| Compound | Symmetry | System | Functional | Result |
|---|---|---|---|---|
| W2Se3Te | Pm | sheet, 2 layers | rev-vdW-DF2 | theoretical band gap 0.0 eV |
| ZrYP2 | No. 166 | (11-20) face, 13.3 Å thick layer | r²SCAN | density of states within about 0.2 eV of the Fermi energy 0.436 states/eV per atom |